First-principles data

Within transition-state theory on r2SCAN+rVV10, the etch step (*O)SiF3 + ClF3(g) → *OClF2 + SiF4(g) (ClF3 breaking the last Si-O back bond; once the site has reacted with 2 HF) on a-SiO2 with a surface fluorine concentration of 4.1 at./nm² (reacting Si initially has nearest neighbors F at 1.56, 1.57 and 1.57 Å and O at 1.60 Å and loses its bond to the one at 1.60 Å, 1.45 nm² cell) (remark: this method missed its lab check on barriers; a lower path may exist; one patch of a glass that a learned potential made; one site of one small amorphous model; the surface is metastable, as it has a lower form) is found to have a common logarithm of the rate in s⁻¹ per empty site for crossing the barrier from the gas at 1 Torr and 25 °C of -12.2, a common logarithm of the rate in s⁻¹ per empty site for crossing the barrier from the gas at 1 Torr and 250 °C of -7.2, a common logarithm of the rate in s⁻¹ per empty site for crossing the barrier from the gas at 1 Torr and 600 °C of -4.3, a log10 of the rate constant in s⁻¹ for reaction from the adsorbed state at 25 °C of -8.2, a log10 of the rate constant in s⁻¹ for reaction from the adsorbed state at 250 °C of -0.2 and a log10 of the rate constant in s⁻¹ for reaction from the adsorbed state at 600 °C of 4.0.
Within transition-state theory on rev-vdW-DF2//r2SCAN+rVV10, the etch step (*Ge)GeH3 + HCl(g) → *GeH + GeH3Cl(g) (HCl breaking the last Ge-Ge back bond) on Ge(111) surface with each topmost Ge atom bonded to one H atom (A_cell = 1.25 nm²) (remark: r2SCAN+rVV10 missed its lab check on barriers) is found to have a common logarithm of the rate in s⁻¹ per empty site for crossing the barrier from the gas at 1 Torr and 25 °C of -19.7, a common logarithm of the rate in s⁻¹ per empty site for crossing the barrier from the gas at 1 Torr and 250 °C of -10.3, a common logarithm of the rate in s⁻¹ per empty site for crossing the barrier from the gas at 1 Torr and 600 °C of -5.1 and a log10 of the rate constant in s⁻¹ for reaction from the adsorbed state at 25 °C of -13.8.
Within transition-state theory on RPBE//r2SCAN+rVV10, the etch step ClF3(g) → ClF (near the surface, with no covalent bond to it) + F (held as an anion, near the surface but with no covalent bond to it) + F (on the site's own Si), with the surface's Si-Si parted (the first reaction of ClF3 near the Si-Si dimer bond of (*Si)2(*SiCl)SiCl) on Si(100)-(2×1), with one Cl on each dimer atom (1.18 nm² cell) (remark: r2SCAN+rVV10 missed its lab check on barriers; a spin crossing wasn't calculated; another bond may react more easily; the path was followed in a higher electronic state) is found to have a common logarithm of the rate in s⁻¹ per empty site for crossing the barrier from the gas at 1 Torr and 25 °C of -12.3, a common logarithm of the rate in s⁻¹ per empty site for crossing the barrier from the gas at 1 Torr and 250 °C of -6.3 and a common logarithm of the rate in s⁻¹ per empty site for crossing the barrier from the gas at 1 Torr and 600 °C of -3.0.